Simulation summary

Calculations on a Pca2_1 ZrO<sub>2</sub> (001) slab in vacuum (6 cation layers) (polar axis c, with 1 × (O²⁻ added on the positive face and O²⁻ taken off on the negative face) per 27 Å² cell, faces named by its polarization as cut) with r²SCAN+rVV10 (remark: not checked against measurements; the film left that phase as it relaxed, and what it became depends on the search) yield a change from the bulk in the spacing between cation layers 1 and 2 (counted from the polarization's positive face) of 4.7 %, a change from the bulk in the spacing between cation layers 2 and 3 (counted from the polarization's positive face) of 4.3 %, a change from the bulk in the spacing between cation layers 3 and 4 (counted from the polarization's positive face) of 4.1 % and a change from the bulk in the spacing between cation layers 4 and 5 (counted from the polarization's positive face) of 4.3 %.
Calculations on a free-standing (110) film of 8 cation layers cut from monoclinic (P21/c) Hf0.5Zr0.5O2 (Hf and Zr in alternate planes, with 1 HF taken up on each face per 38 Å² cell) with r²SCAN+rVV10 (remark: not checked against measurements; sensitive to the arrangement of H) yield a change from the bulk in the spacing between cation layers 1 and 2 (counted from the face with the higher vacuum level) of -8.0 %, a change from the bulk in the spacing between cation layers 2 and 3 (counted from the face with the higher vacuum level) of 3.5 %, a change from the bulk in the spacing between cation layers 3 and 4 (counted from the face with the higher vacuum level) of -2.1 %, a change from the bulk in the spacing between cation layers 4 and 5 (counted from the face with the higher vacuum level) of 1.4 %, a change from the bulk in the spacing between cation layers 5 and 6 (counted from the face with the higher vacuum level) of -2.1 % and a change from the bulk in the spacing between cation layers 6 and 7 (counted from the face with the higher vacuum level) of 3.3 %.